Hf2TaNbSiGe (space group C2/c)
functional: HISS
mean atomic volume: 17.9 Å³/atom